Calculated properties

* GaN(10-10) surface with one NH2 bonded to each topmost Ga atom and one H to each topmost N atom, reaction N-H* + AlMe3 → N-AlMe2* + CH4 (first ligand exchange), simulation box cross-sectional area: 0.99 nm2: r2SCAN+rVV10 new Al-N bond length in the product 1.84 Å